HSE06-D3(BJ)//r2SCAN+rVV10 run on bare Si(001)-2×1 surface, reaction C2H4(g) → C2H4* (addition to dangling bonds; one C atom bonds to each site) at neighbouring atoms of two dimers in one row (bare Ge and bare Ge), 2.36 nm² cell (remark: r2SCAN+rVV10 missed its lab check on barriers; a state with two lone dangling bonds may have a lower, spin-polarized form) finished: surface reaction barrier from the adsorbed reactant, E_act = 0.32 eV, saddle-point energy relative to the separated reactants = -0.43 eV, reverse barrier = 0.98 eV
PBEsol on HSE06 geometries run on rutile O2Ti (P4_2/mnm, #136), copper replacing titanium, charge 0, spin 3/2, about C1 symmetry, nucleus: Cu with 6 O at 1.96 to 1.99 Å, part of the defect and with the most spin (remark: not checked against measurements; a lower, rearranged state exists) finished: CQ(⁶³Cu) = -16.9 MHz
transition-state theory on r2SCAN+rVV10 run on OH-terminated amorphous SiO2 (4.1 OH nm⁻²), RuO4 adsorbed on a full inhibitor layer of acetic acid (bound by AcOH + OH* → C2H3O2* + H2O; 3.4 per nm²), less one molecule per cell,, 1.45 nm² cell, gas at 10 Pa (remark: not checked against measurements; one patch of a glass that a learned potential made; the slab has a lower form; with estimated vibrations) finished: log10(θ) at adsorption-desorption equilibrium for the intact molecule, 250 °C, reactions ignored = -7.0
B2GP-PLYP-D3(BJ)//ωB97X-D3(BJ) run on gas-phase dissociation AlCl2(NHtBu) → AlCl(NHtBu) + Cl (remark: not checked against measurements) finished: bond cleavage energy at 0 K = 5.01 eV
r²SCAN run on B at the Ir/α-Al2O3 coincidence phase boundary, (111) plane of Ir against the Al-terminated (0001) plane of α-Al2O3, one solute atom per 0.77 nm², matched at 3:1 surface cells, rotated by 30°, Al2O3 strained by -1.1% and -1.1% (remark: not checked against measurements; an idealized interface, with no sites tried inside the Al2O3; the cell's two interfaces act on each other across the thin layer) finished: energy to move a solute from an interstitial site in bulk Ir to the Ir fracture surface (negative if bound) = -1.39 eV
scalar-relativistic Hartree-Fock run on isolated neutral Be–Sr atom pair, lowest electronic state found, head-on collision, by centre-of-mass energy (remark: not checked against measurements) finished: distance of closest approach at 1000 eV = 0.3448 Å, distance of closest approach at 3000 eV = 0.2011 Å
r2SCAN+rVV10 run on bare Ge(100), with buckled dimers (p(2×2)), band of the Hf-Cl stretch of Cl bonded to Ge and Hf (one mode per cell) at the reacting site after the step HfCl4 → HfCl3* + Cl*, 1.3 nm² cell (remark: the product may have lower forms) finished: band position (harmonic approximation) = 304 cm⁻¹
RPBE run on Si2W (I4/mmm, #139), C11b structure, in tension along [001], other stresses relaxed (remark: the same calculation in r2SCAN missed its lab check; in r2SCAN an instability sets in before the peak) finished: theoretical tensile strength, taken at the first true-stress peak = 34.1 GPa
PBEsol run on GaN, silver diffusing interstitially, path: the lowest for long-range travel within one plane, charge +1 (remark: a rival form or path lies close; not checked against measurements) finished: lowest eigenvalue of the saddle-point elastic dipole tensor relative to the orientation-averaged ground state (positive for lattice expansion) = -2.8 eV, middle eigenvalue of ΔP = P_saddle − ⟨P_ground state⟩, with ⟨ ⟩ the average over orientations (positive for lattice expansion) = 1.0 eV, largest eigenvalue of ΔPij = Pij(saddle) − ⟨Pij(ground state)⟩ averaged over orientations (positive for lattice expansion) = 2.6 eV
PBE0-D3(BJ)//ωB97X-D3(BJ) run on production of O2CH⁻ plus SiCl3 by dissociative attachment of a free electron to vapor-phase SiCl3(O2CH) (remark: not checked against measurements) finished: thermochemical onset at 0 K = 1.38 eV
HSE06 on r2SCAN geometries run on amorphous InGaZnO4 generated with a cooling rate of 3 K/ps, In atom (bonded to 5 O at 2.08 to 2.18 Å), defect-free, quenched sample 8 (remark: such values missed their lab check, which had only other elements; a learned potential made the glass) finished: ¹¹⁵In C_Q = 227 MHz
r2SCAN+rVV10 run on OH-terminated amorphous Al2O3 (7.2 OH nm⁻²), reaction MoCl5 → MoCl4* + Cl* at a full inhibitor layer of benzotriazole (bound by benzotriazole + OH* → C6H4N3* + H2O; 3.6 per nm²), less one molecule per cell,, 1.11 nm² cell (remark: not checked against measurements; a product has no bond to the surface, and might desorb; one patch of a glass that a learned potential made; other bonds change too; the slab has a lower form) finished: ΔE, separated reactants → adsorbed products = -1.97 eV
PBE0-D3(BJ)/SMD//B3LYP-D4 run on Si–N bond cleavage by aqueous HF2⁻ in the silicon nitride cluster model Si(NH2)3-NHSiF3, 3 further explicit waters, etchant at 1 mol/L, associative path (remark: this method missed its lab check; the change with temperature is unreliable; probably overstates the barrier, as another protonated group would leave first; ωB97M-V's Si-N barriers are far below those from measured etch rates) finished: log₁₀(k_TST/s⁻¹) per bond (80 °C, [etchant] = 1 M) = 2.6
r2SCAN+rVV10 run on Rh(111) (clean surface), C atom (in C2H5Zn; bonded to 2 H, C and Zn) of the adsorbed product of the step ZnEt2 → ZnEt* + Et*, coverage 1.01 per nm² (remark: the product may have lower forms) finished: bonded C–H distance = 1.09 Å, C-C bond distance = 1.53 Å, bonded C–Zn distance = 1.96 Å, Δz above the uppermost heavy atom of the adsorbate-free surface = 3.9 Å
rev-vdW-DF2 run on SiCl-covered W(110), 1.14 nm² cell (remark: a forced packing, past saturation) finished: average formation energy per adsorbate at a coverage of 12.3 nm⁻², relative to gas-phase SiH4, HCl and H2 = -1.56 eV, average formation energy per adsorbate at a coverage of 14.1 nm⁻², relative to gas-phase SiH4, HCl and H2 = -0.82 eV
transition-state theory on rev-vdW-DF2//r2SCAN+rVV10 run on bare Ru(0001) slab, reaction C2F3O2* → C2F3O* + O* at a full inhibitor layer of CF3COOH (bound by CF3COOH → C2O2F3* + ½ H2; 6.3 per nm²), 1.57 nm² cell (remark: r2SCAN+rVV10 missed its lab check on layers' densities and losses; faster ways of decomposing weren't searched; the loss may only thin the layer; the product can fall back, so it assumes a further step that takes 1 s; the products may lie far above their lowest places) finished: log10 of the net rate per site in s⁻¹ at 150 °C, for this reaction in the absence of competing ones = -10.4, log10 of the net rate per site in s⁻¹ at 250 °C, for this reaction in the absence of competing ones = -8.4, log10 of the net rate per site in s⁻¹ at 350 °C, for this reaction in the absence of competing ones = -7.0, log10 of the net rate per site in s⁻¹ at 450 °C, for this reaction in the absence of competing ones = -6.1
PBE0-D3(BJ)//ωB97X-D3(BJ) run on gas-phase dissociative ionization e⁻ + HfMeCl → HfCl + CH3⁺ + 2 e⁻ (remark: not checked against measurements) finished: thermochemical onset at 0 K = 13.11 eV
ωB97X-D3(BJ) run on gaseous Rh(CO)4⁺, singlet, cation of: tetracarbonylrhodium finished: Rh partial atomic charge (Hirshfeld) = 0.30 e, Hirshfeld charge on each CO ligand = 0.18 e
scalar-relativistic r2SCAN run on isolated neutral Br–Bi atom pair, lowest electronic state found, head-on collision, by centre-of-mass energy (remark: not checked against measurements) finished: distance of closest approach at 300 eV = 0.971 Å, distance of closest approach at 1000 eV = 0.719 Å, distance of closest approach at 3000 eV = 0.522 Å
ωB97M-V/SMD//B3LYP-D4 run on third transition state for Si–N bond breaking in silicon nitride wet etching by aqueous H3PO4 (cluster model SiF3-NH2), 3 further explicit waters, etchant at 1 mol/L, associative path; at this point: Si-O forms finished: WBI(Si–N_leaving) = 0.52, IAO partial charge of the central Si = 2.02 e, q_IAO(leaving N) = -0.78 e, Wiberg bond order of the Si–O bond being formed = 0.03
r2SCAN+rVV10 run on unsupported 3-cation-layer ZrO2 (201) slab cleaved from the antipolar Pbca phase, indexed on a 10.1 × 5.3 × 5.1 Å cell, bare (remark: not checked against measurements) finished: energy of the uncleaved crystal above the bulk monoclinic phase (space group P21/c) = 21.0 meV per cation
r2SCAN+rVV10 run on wurtzite Al0.67Sc0.33N with La on 8.33% of the cation sites, (0001) film at +3% biaxial strain, one quasi-random Al28Sc16La4N48 cell finished: volume/cation = 24.98 Å^3, unit-cell c/a ratio = 1.431, internal parameter u averaged over the cell = 0.4145, σ∥ (mean in-plane stress, tensile positive) = 6.5 GPa
transition-state theory on r2SCAN+rVV10 run on Cu2O(100) slab with 5.6 bridge-bonded OH per nm² (native Cu oxide model), reaction HfCp2Cl2 → Hf(C5H5)2Cl* + Cl* (HfCp2Cl2 = dichlorobis(cyclopentadienyl)hafnium), 1.43 nm² cell, gas at 10 Pa (remark: this method missed its lab check on sticking probabilities; the product can fall back, so it assumes a further step that takes 1 s; with estimated vibrations) finished: log10 of the net rate per site in s⁻¹ at 150 °C, for this reaction in the absence of competing ones = -0.7, log10 of the net rate per site in s⁻¹ at 250 °C, for this reaction in the absence of competing ones = -3.3, log10 of the net rate per site in s⁻¹ at 350 °C, for this reaction in the absence of competing ones = -5.1, log10 of the net rate per site in s⁻¹ at 450 °C, for this reaction in the absence of competing ones = -6.5
r2SCAN+rVV10 run on p-OSG (SiCOH) with 2 CH3 per 3 Si (cell composition Si27C18O45H54), one H2O molecule, at one cell's bottleneck, centred 2.07 Å from the nearest atom of the undisturbed glass, closest contact H to O 1.98 Å (remark: this method missed its lab check on average over such films; the glass is a bond-switching model) finished: Ea for permeation (highest transition state on the easiest route through the glass vs. the free gas) = -0.33 eV, diffusion barrier (highest point on the lowest-barrier path through the glass, relative to the lowest-energy site) = 0.13 eV, permeation-barrier zero-point correction ΔE_ZPE = 0.09 eV